wurtzite-type ZnS with calcium substituted on 33.3% of the cation sites, 0 GPa, Zn32Ca16S48 quasirandom supercell, single configuration, one polar domain / hybrid DFT (HSE06) (remark: not checked against measurements) / e33: 1.09 C/m² / e31: -0.22 C/m² / e15: -0.18 C/m² / clamped-film piezoelectric coefficient e31,f: -0.97 C/m²
gaseous V(NCO)4⁻, triplet, anion of: tetrakis(isocyanato)vanadium / PBE0-D3(BJ)//ωB97X-D3(BJ) (remark: the singlet is spin-contaminated, so the true gap is probably about twice this) / electronic energy difference (singlet minus triplet): 0.52 eV
Ir(100) surface carrying 3.4 adsorbed sulfur atoms per nm², with no termination before adsorption, removal of one surface atom as Ir(g), in-plane supercell area: 1.18 nm2 / RPBE//r2SCAN+rVV10 (remark: not checked against measurements; an upper bound) / energy of removal at the most favourable site found, using surface ligands where any are needed: 6.99 eV
amorphous Ga-Zn oxide (Ga:Zn = 1:2), O atom (bonded to 2 Ga and 2 Zn; 3.90 Å from the defect) at an O vacancy holding two H (charge +2; as one H on metal and a hydroxyl; the missing O was bonded to 2 Ga and 1 Zn; nearest metals Ga at 1.9 Å, Ga at 1.9 Å, Ga at 2.9 Å, Zn at 3.0 Å and Zn at 3.3 Å) / HSE06 on r2SCAN geometries (remark: such values missed their lab check; a learned potential made the glass) / ¹⁷O quadrupole coupling constant (C_Q): 3.83 MHz
zinc-blende GaP in No. 216, B_i, q = +1 / hybrid DFT (HSE06) (remark: from a small supercell, whose images affect the defect strongly) / minimum principal value of the onsite force-constant tensor Φii of the boron atom: 5.6 eV/Å² / intermediate principal on-site spring constant k_mid of boron: 19.2 eV/Å² / largest eigenvalue of the on-site force-constant matrix of B: 25.2 eV/Å²
corundum (Al2O3), Ga_Al-Zn_Al pair, charge 0, spin 1/2, about C1 symmetry, nucleus: Zn with 5 O at 1.91 to 2.16 Å, part of the defect, 2.26 Å from the atom with the most spin / hybrid DFT (HSE06) (remark: HSE06, which gave the structure, may spread the hole too far) / eQV_zz/h (⁶⁷Zn): 25.8 MHz / EFG asymmetry parameter η: 0.18 / net unpaired spin inside the atomic Voronoi polyhedron: 0.057 electrons / net s-electron spin within the atom's projector augmented-wave sphere: -0.008 electrons / local p-channel spin population (PAW-sphere projection): -0.011 electrons / d-orbital spin population in the atom's PAW sphere: 0.077 electrons
gaseous CoF(CO)2, name: dicarbonylfluorocobalt / binary-encounter-Bethe (BEB) theory on G0W0 levels//ωB97X-D3(BJ) (remark: not checked against measurements) / total ionization cross section at an incident electron energy of 10 eV: 0.0712 Å² / total ionization cross section at an incident electron energy of 12 eV: 0.347 Å² / total ionization cross section at an incident electron energy of 15 eV: 1.04 Å² / total ionization cross section at an incident electron energy of 20 eV: 2.66 Å² / total ionization cross section at an incident electron energy of 30 eV: 5.83 Å² / total ionization cross section at an incident electron energy of 50 eV: 9.09 Å²
In_5 cluster on 1L-MoSe2, unreacted adsorbed state / r2SCAN+rVV10 (remark: this method missed its lab check; a larger cell may hold a lower, longer shape; the program warned about an electronic state) / relative energy of the upright or heaped isomer with respect to the flat-lying isomer: 0.12 eV
(0001)-oriented β-Si3N4 covered by NH2 and NH species at respective areal densities of 6.0 and 6.0 per nm², etch step (*N)2ZrF2 + HF(g) → (*N)ZrF3 + *NH (HF breaking the Zr-N back bond; once the site has reacted with 1 HF; Zr in place of the reacting Si atom; the site also has a dative bond to *NH; the site also has a dative bond to *NH2), lateral cell size: 1.50 nm² / HSE06-D3(BJ)//r2SCAN+rVV10 (remark: r2SCAN+rVV10 missed its lab check on barriers; a higher saddle may lie on the way; the saddle covers only a later part of the step; the saddle covers only part of the step; the saddle may be that of another motion) / ΔE‡_rev: 0.80 eV
hexagonal MoP in No. 187, Nb_Mo, rich limits from the elemental reference phases or the onset of spontaneous vacancy formation, neglecting secondary compound phases / DFT (r2SCAN) (remark: not checked against measurements) / defect formation energy of dissolved Nb, Mo-rich chemical potentials, bulk Nb reference: -0.62 eV / defect formation energy of dissolved Nb, P-rich chemical potentials, bulk Nb reference: -2.04 eV
HfN in Fm-3m, randomly placed Ta atoms on Hf sites, 12.0 per 100 lattice sites, or 24% of the Hf sites, atoms at rest, averaged over directions / r2SCAN + Kubo-Greenwood on PBEsol geometries / electrical resistivity in the T → 0 limit: 24.9 μΩ-cm / ratio of residual resistivity ρ0 to defect content: 2.1 μΩ cm per % of sites
reaction W(C6H6)* → W(cyclo[CCHCHCHCHCH])* + H* on W(110) / RPBE//rev-vdW-DF2 (remark: this method puts whole depositions too far uphill; an adsorbate's ring lies on the surface, and has nearly left its metal) / ΔEr (each adsorbed species calculated separately): -0.56 eV
the reaction Si2H6* + F* → SiH3SiH2* + HF* on Si-terminated C54-TiSi2(111) precovered with 15.4 F per nm², 1.36 nm² cell / rev-vdW-DF2 (remark: the layer has a lower arrangement that the search missed; the surface itself rearranges; the layer rearranges into a lower form than its reference; may include a further rebuilding of the surface) / length of the breaking Si-H bond in the transition state: 1.92 Å / dTS(H-F), forming bond: 1.15 Å / ν_imag of the transition state (magnitude, slab frozen): 754 cm-1 / Bader charge on the adsorbate in the transition state (net): -0.19 e / ZPE correction to the forward barrier: -0.08 eV
amorphous InGaZnO_x (In/Ga/Zn molar ratio 3/2/1), O atom (bonded to 2 In and 1 Zn; 2.95 Å from the defect) at interstitial H (charge -1; as a hydroxyl; nearest metals In at 2.5 Å, In at 2.6 Å, Ga at 2.6 Å, In at 2.6 Å and In at 2.8 Å) / DFT (r2SCAN) (remark: such values missed their lab check; a learned potential made the glass; it may ionize in a larger cell; metals trap two of the electrons, and in HSE06 such forms are almost never as stable as charge +1) / ¹⁷O quadrupole coupling constant (C_Q): 3.99 MHz / EFG asymmetry parameter η: 0.43
antiferrodistortive SrTiO3, Co_Ti, total spin moment of 3 μB in the 0 charge state and 4 μB in the -1 charge state, with a metastable structure in the 0 charge state / DD-r2SCAN (remark: depends on the cell's size; may include a distortion of the host itself; such barriers missed their lab check, and real ones can be far lower) / classical e⁻ capture barrier (CCD curve crossing, q_initial = 0): 0.67 eV
amorphous In-Ga oxide (In:Ga = 2:1), O atom (neighbours In at 2.03 Å (which has 5 O), Ga at 2.08 Å (5 O), In at 2.26 Å (6 O), In at 2.33 Å (6 O); 2.65 Å from the defect) at an O vacancy holding one H (charge -1; as H on metal; the missing O was bonded to 2 In and 1 Ga; nearest metals Ga at 1.8 Å, In at 2.0 Å, In at 2.4 Å, In at 3.4 Å and In at 3.5 Å) / LAK on r2SCAN geometries (remark: such values missed their lab check; a learned potential made the glass; it may ionize in a larger cell; metals trap two of the electrons, and in HSE06 such forms are almost never as stable as charge +1; includes a lasting rearrangement of the glass) / ¹⁷O quadrupole coupling constant (C_Q): 3.94 MHz / EFG asymmetry parameter η: 0.03